First-principles data

[rev-vdW-DF2] reaction TaH3Cp2(g) + 2 SiCl4(g) + 25/6 H2(g) → TaSi2(s) + 10/3 CH3CCH(g) + 8 HCl(g) (remark: this method missed its lab check, putting depositions too far uphill): ΔE_elec of reaction = 9.75 eV, reaction free energy ΔG(T = 200 °C, pi = 1 bar for each gas) = 6.05 eV, reaction free energy ΔG(T = 300 °C, pi = 1 bar for each gas) = 5.27 eV, reaction free energy ΔG(T = 400 °C, pi = 1 bar for each gas) = 4.50 eV